Calculated properties

formula & space group & system & method & calculated band-gap energy [eV] \\
\hline
VNIBr3 & P-1 & - & rVV10 & 0.83 \\
NbMoCN & P21/m & - & HISS & 0.00 \\
Cu2ZnSnS4 & I-42m & +1.5% uniaxial strain along [100] & GGA-PBEsol & 0.00 \\
SnGeSi4 & I-4m2 & under +2.4% shear between [110] and [001] & GAM & 0.45 \\
SrBa3Ge2Se8 & Pm & - & HSE & 2.49 \\
RbNaZnS2 & C2/c & on the lattice of CsNaZnS2 & optPBE-vdW & 2.13 \\
K2Rb2SeS & Pmn21 & - & HSE12s & 3.03 \\
MgZnSeS & P1 & +2.4% biaxial strain in the (001) plane, other dimensions held & HSE & 2.77 \\